First-principles data

When a Pca2_1 ZrO2 (010) slab in vacuum (2 cation layers) (polar axis c, bare) is calculated with r2SCAN+rVV10 (remark: not checked against measurements; the film left that phase as it relaxed, and what it became depends on the search), the excess stress per face along the cell's 5.08 Å edge (positive if tensile) is 0.83 N/m, the excess stress per face perpendicular to the cell's 5.08 Å edge (positive if tensile) is 1.51 N/m and the magnitude of the shear excess stress per face along the cell's 5.08 Å edge is 4.64 N/m.